Relaxed structures from a DFT study of In on Al's site at the As core of the 30° Shockley partial in AlAs (F-43m)

They can include metastable forms and reference structures, such as a clean host or a free molecule. Learned potentials proposed many of the starting structures, and made any amorphous part.

The defect in the dipole's cell (Al287As288In), relaxed in r2SCAN:
576
Lattice="21.4726 -19.6914 0.9582 20.3661 19.6914 -0.876 0 0 16.0645" pbc="T T T"
As 12.516 9.407 -0.374
Al 14.848 10.223 -0.26
Al 28.78 10.258 -0.32
As 17.224 6.139 -0.208
As 24.192 6.139 -0.17
Al 19.543 6.952 -0.172
Al 26.496 6.969 -0.219
As 19.519 9.41 -0.191
As 26.475 9.417 -0.233
Al 21.839 10.228 -0.182
As 14.871 12.694 -0.242
As 21.842 12.684 -0.152
Al 17.206 13.504 -0.164
Al 24.161 13.508 -0.18
As 21.952 2.858 -0.087
Al 17.287 3.68 -0.139
Al 24.25 3.685 -0.103
As 17.258 15.967 -0.083
As 24.191 15.957 -0.109
Al 19.595 16.801 -0.051
Al 22.091 0.404 0.036
As 12.934 -0.447 0.054
Al 12.996 -2.905 0.225
Al 26.89 -2.88 0.247
As 29.338 -6.967 0.392
Al 10.746 -6.244 0.411
As 10.745 -3.825 0.388
As 31.69 -3.622 0.401
Al 31.666 -6.116 0.486
As 8.414 -6.997 0.589
Al 6.139 -2.881 0.705
Al 34.044 -2.828 0.81
As 6.218 -0.451 0.845
Al 3.98 0.407 0.926
As 41.2 -0.425 1.058
Al 38.924 0.418 1.104
As 34.177 -0.368 1.164
As 4.263 2.863 1.213
Al 6.646 3.622 1.308
As 6.67 6.109 1.381
As 9.542 -0.63 1.52
Al 34.544 3.769 1.473
As 34.592 6.208 1.513
As 32.236 3.028 1.644
Al 9.013 6.912 1.555
Al 11.348 10.248 1.611
As 11.443 2.791 1.688
As 13.713 6.127 1.709
Al 29.948 7.033 1.668
As 29.945 9.466 1.672
Al 13.753 3.656 1.787
As 20.715 6.137 1.844
As 27.663 6.154 1.781
Al 16.038 6.947 1.785
Al 23.027 6.958 1.838
As 16.026 9.412 1.758
As 23.002 9.412 1.822
Al 18.353 10.227 1.814
Al 25.315 10.238 1.784
As 18.367 12.689 1.843
As 25.315 12.687 1.812
As 18.469 2.864 1.891
As 25.416 2.861 1.912
Al 20.777 3.68 1.909
Al 27.706 3.702 1.86
Al 20.693 13.511 1.863
As 20.739 15.971 1.942
Al 23.068 16.806 1.921
As 16.329 -0.414 2.046
As 30.074 -0.438 1.974
Al 11.674 0.328 2.013
Al 18.62 0.409 2.034
Al 25.541 0.407 2.049
As 23.249 -0.424 2.064
As 18.747 -16.815 2.192
Al 21.074 -15.984 2.166
As 21.144 -13.525 2.242
Al 21.141 -6.15 2.25
As 21.081 -3.693 2.183
Al 16.436 -2.869 2.179
Al 23.392 -2.88 2.193
Al 16.538 -12.677 2.301
Al 23.474 -12.709 2.261
As 16.537 -10.228 2.326
As 23.493 -10.247 2.282
Al 18.852 -9.415 2.281
Al 25.824 -9.445 2.335
As 18.826 -6.961 2.262
As 25.812 -6.98 2.301
Al 14.187 -6.149 2.315
As 14.144 -3.699 2.252
As 28.092 -3.702 2.285
Al 30.407 -2.852 2.33
Al 32.201 0.677 2.301
Al 11.902 -9.437 2.432
As 11.893 -7.004 2.428
Al 28.137 -6.166 2.375
Al 9.575 -2.896 2.364
As 30.5 -10.292 2.47
As 32.84 -6.957 2.52
Al 7.258 -6.16 2.617
Al 35.183 -6.168 2.715
As 7.268 -3.721 2.688
As 35.238 -3.699 2.794
Al 37.595 -2.889 2.895
As 2.818 -0.419 2.931
Al 0.542 0.417 2.994
As 37.796 -0.432 3.099
In 7.7 0.295 3.072
Al 35.509 0.384 3.165
As 7.847 2.928 3.358
As 35.667 2.857 3.424
Al 33.433 7.037 3.533
Al 10.218 3.615 3.633
As 10.204 6.101 3.596
As 12.524 9.424 3.641
Al 31.141 3.845 3.687
As 31.11 6.272 3.665
Al 12.525 6.946 3.694
Al 28.78 10.266 3.696
As 14.96 2.859 3.828
As 28.894 2.868 3.845
As 17.22 6.138 3.809
As 24.194 6.139 3.847
Al 19.539 6.952 3.844
Al 26.498 6.973 3.793
As 19.518 9.411 3.825
As 26.475 9.422 3.782
Al 14.856 10.231 3.755
Al 21.838 10.23 3.833
As 14.878 12.7 3.773
Al 24.161 13.51 3.834
As 21.948 2.858 3.931
Al 17.275 3.678 3.879
Al 24.249 3.684 3.911
As 21.843 12.686 3.864
Al 17.213 13.509 3.855
As 17.27 15.971 3.94
As 24.189 15.96 3.91
Al 15.123 0.402 4.024
Al 28.998 0.396 4.019
Al 19.609 16.805 3.969
As 12.843 -0.426 4.082
As 19.776 -0.414 4.065
As 26.706 -0.424 4.075
Al 22.078 0.403 4.057
As 22.227 -16.813 4.158
Al 17.608 -15.986 4.216
Al 24.573 -15.992 4.176
As 17.595 -3.684 4.201
As 24.58 -3.701 4.218
Al 12.956 -2.876 4.249
Al 19.901 -2.869 4.177
As 17.678 -13.527 4.288
As 24.636 -13.527 4.264
Al 19.998 -12.703 4.258
Al 26.982 -12.738 4.339
As 20.011 -10.244 4.283
Al 15.375 -9.401 4.339
Al 22.332 -9.43 4.287
As 15.346 -6.952 4.326
As 22.314 -6.97 4.263
Al 24.635 -6.161 4.294
Al 17.656 -6.138 4.266
Al 26.894 -2.876 4.259
As 27.003 -10.262 4.352
As 13.063 -10.214 4.435
As 29.346 -6.961 4.403
Al 10.721 -6.167 4.431
As 10.684 -3.738 4.399
As 31.703 -3.598 4.392
Al 29.337 -9.446 4.456
Al 31.672 -6.098 4.493
As 8.411 -6.989 4.6
Al 6.139 -2.895 4.749
Al 34.083 -2.867 4.804
Al 32.286 0.677 4.899
As 6.154 -0.461 5.046
Al 3.936 0.429 4.973
As 41.242 -0.422 5.087
Al 38.955 0.414 5.129
As 34.418 -0.449 5.204
As 4.252 2.881 5.225
Al 6.625 3.676 5.339
Al 34.58 3.776 5.446
As 6.662 6.147 5.414
As 34.607 6.213 5.504
Al 9.013 6.92 5.574
Al 11.349 10.251 5.626
As 11.437 2.813 5.701
As 32.295 3.006 5.658
As 13.711 6.133 5.727
Al 29.951 7.041 5.685
As 29.943 9.477 5.695
Al 13.748 3.664 5.805
Al 27.714 3.704 5.83
As 27.667 6.158 5.793
Al 16.037 6.948 5.803
As 16.026 9.414 5.776
As 22.997 9.41 5.838
Al 18.353 10.227 5.831
Al 25.311 10.234 5.799
As 25.307 12.682 5.83
As 9.441 -0.535 5.874
As 18.458 2.861 5.908
As 25.423 2.863 5.922
Al 20.77 3.677 5.925
As 20.71 6.134 5.86
Al 23.023 6.956 5.852
As 18.371 12.69 5.862
Al 20.698 13.512 5.882
Al 23.077 16.811 5.944
As 30.305 -0.359 6.026
As 20.748 15.972 5.965
As 16.275 -0.41 6.072
As 23.261 -0.423 6.077
Al 11.626 0.361 6.077
Al 18.583 0.406 6.053
Al 25.553 0.409 6.061
As 18.758 -16.816 6.202
Al 21.084 -15.987 6.177
As 21.086 -3.692 6.192
Al 16.412 -2.864 6.198
Al 23.397 -2.879 6.205
As 21.153 -13.526 6.257
Al 16.55 -12.672 6.305
Al 23.482 -12.709 6.275
As 16.544 -10.225 6.33
As 23.502 -10.245 6.298
Al 18.858 -9.413 6.291
Al 25.832 -9.437 6.347
As 18.831 -6.96 6.27
As 25.826 -6.969 6.315
Al 14.171 -6.134 6.335
Al 21.145 -6.148 6.262
As 14.112 -3.683 6.274
As 28.127 -3.676 6.291
Al 30.447 -2.808 6.325
Al 11.89 -9.396 6.45
Al 28.154 -6.148 6.384
Al 9.535 -2.861 6.419
As 30.501 -10.285 6.49
As 32.84 -6.953 6.532
As 11.862 -6.948 6.455
Al 7.255 -6.19 6.633
Al 35.186 -6.182 6.737
As 7.267 -3.76 6.711
As 35.242 -3.715 6.818
Al 37.596 -2.892 6.915
As 2.835 -0.416 6.997
Al 0.554 0.419 7.042
Al 7.525 0.374 6.967
As 37.812 -0.432 7.136
Al 35.555 0.451 7.174
As 7.798 2.827 7.353
As 35.692 2.899 7.429
Al 33.444 7.017 7.521
Al 10.173 3.575 7.633
Al 31.117 3.796 7.644
As 10.182 6.07 7.617
As 31.125 6.228 7.668
Al 12.509 6.925 7.711
As 12.516 9.409 7.658
Al 28.782 10.262 7.719
As 14.948 2.851 7.846
As 17.214 6.134 7.827
Al 26.497 6.972 7.802
As 19.518 9.411 7.843
As 26.476 9.421 7.798
Al 14.85 10.218 7.775
Al 21.838 10.232 7.849
As 14.875 12.689 7.796
As 21.952 2.859 7.941
As 28.867 2.895 7.855
Al 17.269 3.672 7.897
Al 24.252 3.687 7.917
As 24.193 6.14 7.86
Al 19.536 6.951 7.86
As 21.849 12.691 7.883
Al 17.211 13.501 7.872
Al 24.17 13.518 7.853
As 24.211 15.976 7.935
Al 29.047 0.452 7.972
As 17.267 15.965 7.959
Al 19.606 16.8 7.987
As 19.791 -0.418 8.057
As 26.764 -0.418 8.076
Al 15.078 0.396 8.073
Al 22.087 0.404 8.061
As 22.226 -16.81 8.181
Al 17.641 -15.972 8.229
Al 24.571 -15.992 8.196
As 17.603 -3.692 8.2
As 24.595 -3.694 8.23
Al 19.907 -2.873 8.184
As 12.764 -0.425 8.166
As 17.687 -13.516 8.3
As 24.635 -13.527 8.287
Al 20.007 -12.697 8.272
As 20.017 -10.239 8.296
Al 15.38 -9.414 8.343
Al 22.339 -9.425 8.301
As 15.353 -6.967 8.323
As 22.321 -6.965 8.276
Al 24.644 -6.157 8.307
Al 17.661 -6.145 8.273
Al 12.943 -2.873 8.289
Al 26.915 -2.876 8.263
Al 26.973 -12.716 8.365
As 13.069 -10.237 8.42
As 26.999 -10.246 8.374
As 29.343 -6.959 8.419
As 31.688 -3.612 8.405
Al 29.335 -9.443 8.473
Al 10.698 -6.126 8.48
Al 31.67 -6.113 8.509
As 10.64 -3.664 8.481
As 8.406 -6.991 8.628
Al 6.173 -2.897 8.754
Al 34.051 -2.903 8.809
As 6.351 -0.437 8.968
Al 4.052 0.411 9.003
As 34.321 -0.43 9.13
As 41.227 -0.428 9.112
Al 38.953 0.422 9.157
As 4.255 2.873 9.248
Al 6.615 3.672 9.337
As 6.661 6.141 9.423
Al 34.61 3.785 9.458
As 34.601 6.216 9.516
Al 32.256 0.67 9.551
Al 9.008 6.918 9.591
Al 11.347 10.245 9.643
As 11.395 2.777 9.724
As 32.282 3.045 9.67
As 13.696 6.11 9.745
Al 29.957 7.011 9.69
As 29.95 9.447 9.704
Al 13.734 3.637 9.823
As 27.663 6.159 9.807
Al 16.027 6.936 9.821
As 16.02 9.404 9.795
Al 18.349 10.222 9.848
Al 25.309 10.228 9.815
As 18.468 2.861 9.918
As 25.415 2.86 9.934
Al 20.776 3.68 9.935
Al 27.695 3.712 9.854
As 20.711 6.136 9.874
Al 23.023 6.956 9.865
As 22.996 9.409 9.854
As 18.367 12.685 9.88
As 25.302 12.676 9.851
Al 20.695 13.509 9.899
As 16.34 -0.425 10.046
Al 18.625 0.406 10.045
As 20.744 15.969 9.982
Al 23.072 16.809 9.964
As 23.275 -0.422 10.079
As 30.194 -0.41 10.081
Al 25.571 0.409 10.06
As 18.761 -16.81 10.227
Al 21.089 -15.982 10.201
As 21.09 -3.691 10.203
Al 16.44 -2.879 10.202
Al 23.403 -2.878 10.216
Al 11.646 0.359 10.242
As 21.15 -13.522 10.276
Al 16.552 -12.675 10.319
Al 23.48 -12.706 10.294
As 16.542 -10.228 10.343
As 23.499 -10.243 10.316
Al 18.858 -9.415 10.305
As 18.832 -6.961 10.282
As 25.822 -6.968 10.336
Al 14.191 -6.168 10.338
Al 21.147 -6.148 10.275
As 14.149 -3.719 10.265
As 28.118 -3.683 10.314
Al 11.904 -9.451 10.439
Al 25.829 -9.436 10.372
As 11.893 -7.016 10.426
Al 28.15 -6.157 10.405
Al 30.451 -2.877 10.367
As 30.498 -10.287 10.506
As 32.837 -6.958 10.55
Al 9.552 -3.004 10.617
Al 7.248 -6.205 10.659
Al 35.18 -6.178 10.751
As 7.241 -3.768 10.75
As 35.225 -3.701 10.832
Al 37.585 -2.896 10.927
As 2.843 -0.417 10.982
Al 0.556 0.417 11.042
As 37.746 -0.428 11.131
Al 7.365 0.407 11.063
Al 35.49 0.467 11.181
As 9.557 -0.616 11.287
As 7.781 2.841 11.362
As 35.674 2.905 11.455
Al 33.447 7.009 11.548
As 10.177 6.07 11.633
Al 10.172 3.579 11.668
Al 31.086 3.801 11.704
As 31.123 6.226 11.689
Al 12.507 6.923 11.729
As 12.513 9.407 11.674
Al 28.78 10.236 11.728
As 17.221 6.137 11.841
Al 26.492 6.968 11.82
As 26.47 9.413 11.813
Al 14.846 10.223 11.791
As 14.868 12.697 11.812
As 14.972 2.851 11.856
As 28.844 2.896 11.877
Al 17.286 3.68 11.908
Al 24.244 3.685 11.934
As 24.189 6.137 11.874
Al 19.541 6.951 11.876
As 19.518 9.409 11.858
Al 21.838 10.228 11.866
As 21.843 12.684 11.899
Al 17.205 13.505 11.887
Al 24.162 13.507 11.874
As 21.948 2.857 11.954
As 17.254 15.971 11.973
As 24.186 15.961 11.954
Al 19.594 16.803 11.999
As 12.999 -0.473 12.126
As 19.796 -0.419 12.069
As 26.729 -0.426 12.1
Al 15.241 0.403 12.06
Al 22.09 0.402 12.066
Al 28.993 0.461 12.059
As 22.226 -16.813 12.201
Al 17.635 -15.971 12.249
Al 24.571 -15.995 12.222
As 17.613 -3.697 12.216
As 24.586 -3.695 12.249
Al 19.914 -2.873 12.198
As 17.677 -13.515 12.32
As 24.633 -13.531 12.302
Al 20 -12.697 12.29
As 20.01 -10.238 12.314
Al 22.333 -9.426 12.319
As 15.358 -6.976 12.341
As 22.315 -6.966 12.294
Al 17.666 -6.15 12.289
Al 24.638 -6.158 12.327
Al 13.02 -2.934 12.294
Al 26.906 -2.883 12.291
Al 26.976 -12.737 12.388
As 26.998 -10.262 12.393
As 13.069 -10.248 12.438
Al 15.381 -9.424 12.361
As 29.337 -6.966 12.44
As 31.683 -3.627 12.444
Al 29.331 -9.452 12.493
Al 10.758 -6.31 12.481
Al 31.667 -6.128 12.533
As 10.784 -3.906 12.485
As 8.415 -7.022 12.637
Al 6.13 -2.888 12.783
Al 34.044 -2.897 12.839
As 6.192 -0.431 13.013
Al 3.944 0.421 13.04
As 41.191 -0.421 13.103
As 34.285 -0.42 13.16
Al 38.904 0.421 13.164
As 4.245 2.873 13.274
Al 6.622 3.636 13.383
As 6.663 6.114 13.45
Al 34.596 3.782 13.502
As 34.593 6.214 13.547
Al 9.006 6.909 13.615
Al 32.236 0.671 13.7
As 11.449 2.799 13.724
As 32.265 3.048 13.709
Al 29.948 7.016 13.716
As 29.947 9.448 13.722
Al 11.346 10.241 13.662
Al 13.767 3.661 13.833
As 13.711 6.127 13.758
As 27.656 6.16 13.825
Al 16.038 6.946 13.835
As 16.023 9.411 13.807
Al 25.313 10.23 13.833
As 9.622 -0.642 13.861
As 18.474 2.862 13.936
Al 27.678 3.716 13.89
As 20.715 6.137 13.891
Al 23.027 6.956 13.884
As 22.999 9.409 13.87
Al 18.351 10.224 13.863
As 18.364 12.685 13.892
As 25.312 12.678 13.864
Al 20.689 13.506 13.914
As 25.401 2.86 13.95
Al 20.782 3.681 13.954
As 20.729 15.964 13.992
Al 23.052 16.803 13.98
As 16.377 -0.424 14.089
As 23.243 -0.427 14.095
As 30.161 -0.422 14.106
Al 11.821 0.372 14.081
Al 18.654 0.409 14.076
Al 25.528 0.407 14.081
As 18.745 -16.813 14.246
Al 21.077 -15.984 14.217
As 21.083 -3.693 14.223
Al 16.462 -2.88 14.225
Al 23.393 -2.881 14.236
As 21.143 -13.524 14.292
Al 16.545 -12.676 14.344
Al 23.474 -12.711 14.311
As 23.494 -10.247 14.332
Al 18.853 -9.416 14.325
As 18.827 -6.962 14.304
Al 21.142 -6.15 14.294
As 14.178 -3.73 14.301
As 28.107 -3.688 14.338
As 16.537 -10.229 14.366
Al 25.825 -9.441 14.386
As 25.816 -6.973 14.352
Al 14.204 -6.179 14.362
Al 28.144 -6.162 14.426
Al 30.439 -2.884 14.405
As 30.496 -10.295 14.524
Al 11.915 -9.485 14.478
As 11.92 -7.063 14.478
Al 9.605 -3.046 14.453
As 32.836 -6.963 14.572
Al 7.261 -6.197 14.663
As 7.274 -3.76 14.737
Al 35.174 -6.166 14.772
As 35.213 -3.687 14.863
Al 37.574 -2.888 14.946
As 2.765 -0.425 15
Al 7.556 0.305 14.997
Al 0.506 0.423 15.048
As 37.716 -0.42 15.154
Al 35.437 0.455 15.275
As 7.842 2.767 15.374
As 35.658 2.902 15.493
As 10.188 6.058 15.645
Al 33.438 7.003 15.588
Al 10.206 3.56 15.686
As 31.111 6.233 15.707
Al 12.513 6.924 15.745
Al 31.076 3.806 15.753
As 14.973 2.858 15.874
As 28.832 2.889 15.89
As 19.799 -0.417 16.108
As 26.679 -0.427 16.102
Al 15.195 0.404 16.066
Al 28.941 0.447 16.068
As 22.218 -16.811 16.215
Al 24.566 -15.993 16.244
As 17.613 -3.694 16.248
Al 19.914 -2.873 16.224
Al 17.615 -15.974 16.272
As 17.672 -13.517 16.341
As 24.63 -13.529 16.318
Al 19.994 -12.7 16.308
As 20.005 -10.241 16.332
Al 22.328 -9.429 16.336
As 22.309 -6.969 16.312
Al 24.631 -6.162 16.345
Al 17.665 -6.148 16.314
As 24.574 -3.701 16.266
Al 26.974 -12.735 16.4
As 26.997 -10.261 16.405
Al 15.379 -9.421 16.388
As 15.359 -6.973 16.374
As 13.072 -10.255 16.481
Al 29.331 -9.45 16.508
